Computed values

| crystal | case | functional | remark | result |
|---|---|---|---|---|
| aqueous-phase Si–F bond scission by water, assisted by NH3, in a Si(OSiH3)3–F cluster representing fluorinated SiO2 | microsolvated by 3 extra waters, 1 mol/L etchant, associative route, not the most favorable path found | PBE0-D3(BJ)/SMD//B3LYP-D4 | this method missed its lab check | maximum Gibbs energy rise from the reactants or any minimum to a later transition state at 25 °C 58.6 kJ/mol |
| the aqueous cleavage of the Al-N bond of Al(OH)2(H2O)-NHAl(OH)2(H2O) (a cluster model of AlN) by HF | 3 further explicit waters, etchant at 1 mol/L, a path on which the metal first binds the new group | DLPNO-CCSD(T)/CBS//B3LYP-D4 plus ωB97M-V/SMD solvation | this method missed its lab check; the metal has fewer neighbors than in many solids, so may react far more easily than its film; the metal may hold too few waters; ωB97M-V's barriers on metals are below measured ones; forms with a further bridge, which can be much lower, were left out | maximum Gibbs energy rise from the reactants or any minimum to a later transition state at 25 °C 47.0 kJ/mol; log10 of the pseudo-first-order Eyring rate constant per bond in s⁻¹ at 25 °C and 1 mol/L etchant 4.6 |
| the aqueous cleavage of the In-Sb bond of InCl2(H2O)-SbH2 (a cluster model of InSb) by HBr | 3 further explicit waters, etchant at 1 mol/L, its parts already together, a path on which the metal first binds the new group | ωB97M-V/SMD//B3LYP-D4 | this method missed its lab check; the metal has fewer neighbors than in many solids, so may react far more easily than its film; the metal may hold too few waters; ωB97M-V's barriers on metals are below measured ones | maximum Gibbs energy rise from the reactants or any minimum to a later transition state at 25 °C 81.3 kJ/mol; log10 k (Eyring, per bond, k in s⁻¹, 25 °C, 1 M preassociated etchant) -1.5 |
| the aqueous cleavage of the Si-H bond of Si(BH3⁻)(SiH3)(OH)-H (a cluster model of silicon with boron) by F⁻ | 3 further explicit waters, etchant at 1 mol/L, associative path | DLPNO-CCSD(T)/CBS//B3LYP-D4 plus ωB97M-V/SMD solvation | this method missed its lab check; continuum solvation is poor at so high a charge | maximum Gibbs energy rise from the reactants or any minimum to a later transition state at 25 °C 116.6 kJ/mol; log10 of the pseudo-first-order Eyring rate constant per bond in s⁻¹ at 25 °C and 1 mol/L etchant -7.6 |
| Si–N bond cleavage by OH⁻ at Si(NH2)2-NH in the Si(NH2)2NH(SiH2NH)2 ring (silicon nitride cluster model) in aqueous solution | 3 extra explicit H2O, [etchant] = 1 M, associative pathway | ωB97M-V/C-PCM//B3LYP-D4 | this method missed its lab check; ωB97M-V's Si-N barriers are far below those from measured etch rates | maximum Gibbs energy rise from the reactants or any minimum to a later transition state at 25 °C 90.4 kJ/mol; log10 of the pseudo-first-order Eyring rate constant per bond in s⁻¹ at 25 °C and 1 mol/L etchant -3.0 |
| Si–O bond cleavage in Si(OSiH3)2(OH)-OSiH3 (a cluster model of SiO2) by H2O2 in aqueous solution with the reagent's O–O bond left intact | microsolvated by 3 extra waters, 1 mol/L etchant, associative route, not the most favorable path found | ωB97M-V/SMD//B3LYP-D4 | this method missed its lab check | maximum Gibbs energy rise from the reactants or any minimum to a later transition state at 25 °C 88.2 kJ/mol |
| SiH(SiH3)2-H + NH3 (Si-H cleavage in water, Si cluster model) | adduct-free direct alternative to the lowest reaction path identified, at 1 M etchant with 3 more explicit waters | PBE0-D3(BJ)/SMD//B3LYP-D4 | this method missed its lab check | maximum Gibbs energy rise from the reactants or any minimum to a later transition state at 25 °C 151.7 kJ/mol |
| aqueous-phase Ge–Cl scission of Ge(OH)3-Cl by the HF2⁻ ion | 3 extra explicit H2O, [etchant] = 1 M, associative pathway | ωB97M-V/C-PCM//B3LYP-D4 | this method missed its lab check | maximum Gibbs energy rise from the reactants or any minimum to a later transition state at 25 °C 10.0 kJ/mol; log10 of the pseudo-first-order Eyring rate constant per bond in s⁻¹ at 25 °C and 1 mol/L etchant 11.0 |